{"compound": "tetragonal Ta2Pd", "space_group": "I4/mcm, no. 140", "system": "at the lattice parameters of Ta2Ni", "method": "r²SCAN", "resistivity times mean free path, ρλ (along c) [10⁻¹⁶ Ω m²]": 8.595}
{"compound": "hexagonal LiIr", "space_group": "P-6m2, no. 187", "method": "vdW-DF", "resistivity times mean free path, ρλ (along c) [10⁻¹⁶ Ω m²]": 514.1}
{"compound": "trigonal LaZrZn2Sb2", "space_group": "P-3m1, no. 164", "method": "r²SCAN", "resistivity times mean free path, ρλ (along c) [10⁻¹⁶ Ω m²]": 19.88}
{"compound": "tetragonal SrCuGe3", "space_group": "I4mm, no. 107", "method": "PBEsol", "resistivity times mean free path, ρλ (along c) [10⁻¹⁶ Ω m²]": 64.04}